At the scalar-relativistic Hartree-Fock level, an isolated pair of neutral Cl and Cd atoms (lowest electronic state found, classical scattering by the repulsive part of the potential, by centre-of-mass energy) (remark: not checked against measurements) shows a momentum-transfer cross section (at 100 eV) of 4.09 Å², a momentum-transfer cross section (at 300 eV) of 2.46 Å² and a momentum-transfer cross section (at 1000 eV) of 1.31 Å².
According to scalar-relativistic MP2, a free pair of neutral boron and cadmium atoms (lowest electronic state found, classical scattering by the repulsive part of the potential, by centre-of-mass energy) (remark: not checked against measurements) has a momentum-transfer cross section (at 100 eV) of 2.47 Å², a momentum-transfer cross section (at 300 eV) of 1.42 Å², a momentum-transfer cross section (at 1000 eV) of 0.658 Å² and a momentum-transfer cross section (at 3000 eV) of 0.281 Å².
At the scalar-relativistic LDA level, a free pair of neutral boron and silver atoms (lowest electronic state found, classical scattering by the repulsive part of the potential, by centre-of-mass energy) (remark: not checked against measurements) shows a momentum-transfer cross section (at 100 eV) of 2.33 Å², a momentum-transfer cross section (at 300 eV) of 1.38 Å², a momentum-transfer cross section (at 1000 eV) of 0.641 Å² and a momentum-transfer cross section (at 3000 eV) of 0.276 Å².
At the scalar-relativistic ωB97M-V level, an isolated pair of neutral V and Rb atoms (lowest electronic state found, classical scattering by the repulsive part of the potential, by centre-of-mass energy) (remark: not checked against measurements) shows a momentum-transfer cross section (at 100 eV) of 4.11 Å², a momentum-transfer cross section (at 300 eV) of 2.49 Å², a momentum-transfer cross section (at 1000 eV) of 1.29 Å² and a momentum-transfer cross section (at 3000 eV) of 0.627 Å².
According to scalar-relativistic LDA, an isolated pair of neutral Zn and Xe atoms (lowest electronic state found, classical scattering by the repulsive part of the potential, by centre-of-mass energy) (remark: not checked against measurements) has a momentum-transfer cross section (at 100 eV) of 4.60 Å², a momentum-transfer cross section (at 300 eV) of 2.89 Å², a momentum-transfer cross section (at 1000 eV) of 1.62 Å² and a momentum-transfer cross section (at 3000 eV) of 0.853 Å².
According to scalar-relativistic CCSD(T), a free pair of neutral lithium and hafnium atoms (lowest electronic state found, classical scattering by the repulsive part of the potential, by centre-of-mass energy) (remark: not checked against measurements) has a momentum-transfer cross section (at 100 eV) of 2.13 Å², a momentum-transfer cross section (at 300 eV) of 1.12 Å², a momentum-transfer cross section (at 1000 eV) of 0.506 Å² and a momentum-transfer cross section (at 3000 eV) of 0.214 Å².
At the scalar-relativistic r2SCAN level, a free pair of neutral sodium and gallium atoms (lowest electronic state found, classical scattering by the repulsive part of the potential, by centre-of-mass energy) (remark: not checked against measurements) shows a momentum-transfer cross section (at 100 eV) of 2.81 Å², a momentum-transfer cross section (at 300 eV) of 1.67 Å², a momentum-transfer cross section (at 1000 eV) of 0.796 Å² and a momentum-transfer cross section (at 3000 eV) of 0.363 Å².
At the scalar-relativistic MP2 level, a free pair of neutral magnesium and technetium atoms (lowest electronic state found, classical scattering by the repulsive part of the potential, by centre-of-mass energy) (remark: not checked against measurements; less sure, as one determinant describes the pair poorly) shows a momentum-transfer cross section (at 100 eV) of 3.61 Å², a momentum-transfer cross section (at 300 eV) of 2.09 Å², a momentum-transfer cross section (at 1000 eV) of 1.01 Å² and a momentum-transfer cross section (at 3000 eV) of 0.481 Å².
According to scalar-relativistic Hartree-Fock, an isolated pair of neutral P and Hf atoms (lowest electronic state found, classical scattering by the repulsive part of the potential, by centre-of-mass energy) (remark: not checked against measurements) has a momentum-transfer cross section (at 100 eV) of 4.06 Å², a momentum-transfer cross section (at 300 eV) of 2.47 Å², a momentum-transfer cross section (at 1000 eV) of 1.27 Å² and a momentum-transfer cross section (at 3000 eV) of 0.651 Å².
According to scalar-relativistic MP2, a free pair of neutral cesium and thallium atoms (lowest electronic state found, classical scattering by the repulsive part of the potential, by centre-of-mass energy) (remark: not checked against measurements) has a momentum-transfer cross section (at 100 eV) of 6.36 Å², a momentum-transfer cross section (at 300 eV) of 4.09 Å², a momentum-transfer cross section (at 1000 eV) of 2.37 Å² and a momentum-transfer cross section (at 3000 eV) of 1.32 Å².
At the scalar-relativistic ωB97M-V level, a free pair of neutral beryllium and vanadium atoms (lowest electronic state found, classical scattering by the repulsive part of the potential, by centre-of-mass energy) (remark: not checked against measurements) shows a momentum-transfer cross section (at 100 eV) of 1.72 Å², a momentum-transfer cross section (at 300 eV) of 0.897 Å², a momentum-transfer cross section (at 1000 eV) of 0.362 Å² and a momentum-transfer cross section (at 3000 eV) of 0.138 Å².
At the scalar-relativistic r2SCAN level, a free pair of neutral phosphorus and nickel atoms (lowest electronic state found, classical scattering by the repulsive part of the potential, by centre-of-mass energy) (remark: not checked against measurements) shows a momentum-transfer cross section (at 100 eV) of 2.81 Å², a momentum-transfer cross section (at 300 eV) of 1.74 Å², a momentum-transfer cross section (at 1000 eV) of 0.893 Å² and a momentum-transfer cross section (at 3000 eV) of 0.418 Å².